{"formula": "LaLuAl2O6", "sg": "I-42m", "xc": "LDA", "hole mass (harmonic mean over directions) [m_e]": 1.008}
{"formula": "Ti2SiN", "sg": "R-3m", "case": "+1.5% biaxial strain in the (11-20) plane", "xc": "GGA-PBE", "volume [Å³ per atom]": 13}
{"formula": "CoPt", "sg": "Pm-3m", "xc": "GGA-PBEsol", "density of states within about 0.2 eV of the Fermi level [states/eV per atom]": 1.711, "mean Fermi velocity [10⁵ m/s]": 2.299, "spin polarisation near the Fermi level [%]": -81.76, "largest spin moment on one atom [μB]": 1.886, "measured": "CoPt (CuAuI type, P4/mmm): ordered moment = 1.6 μB (for Co, ordered)"}
{"formula": "TiTaO4", "sg": "I-4m2", "xc": "CHGNet 0.3.0 (machine-learned potential)", "elastic constant C44 [GPa]": 8.43, "Poisson's ratio (Hill average)": 0.408}
{"formula": "Gd3PtAu6B2", "sg": "R-3m", "xc": "PBE+U", "magnetic moment [μB per atom]": 1.9}
{"formula": "Al4P3As", "sg": "R3m", "case": "+1% uniaxial strain along [11-20], other dimensions held", "xc": "WC", "remark": "doubtful", "electron effective mass [electron masses]": 0.33}
{"formula": "InAlGaSb3", "sg": "Cm", "xc": "PET-MAD-S 1.6 (machine-learned potential)", "lowest optical phonon at the zone centre (negative if imaginary) [cm⁻¹]": 37.70}
{"formula": "TiSi3C4", "sg": "Cm", "xc": "r²SCAN", "volume [Å³ per atom]": 10}